Calculations on (La, W) co-doped monoclinic HfO₂ (P21/c) with 6.25% La and 3.12% W on the cation sites (zero stress, one Hf₂₉La₂WO₆₄ special quasirandom structure (SQS)) with r²SCAN+rVV10 (remark: not checked against measurements) yield a B_VRH of 161 GPa and a shear modulus (Voigt–Reuss–Hill average) of 91 GPa.
Calculations on an O atom (bonded to 4 In; 3.47 Å from the defect) at interstitial H (charge -1; as H on metal; nearest metals In at 1.7 Å, Zn at 2.2 Å, Ga at 3.0 Å, In at 3.1 Å and In at 3.5 Å) in non-crystalline In–Ga–Zn oxide with [In]:[Ga]:[Zn] = 10:1:1 with LAK on r²SCAN geometries (remark: such values missed their lab check; a learned potential made the glass; usually not the lowest form at this charge; includes a lasting rearrangement of the glass) yield a ¹⁷O QCC (C_Q) of 2.16 MHz.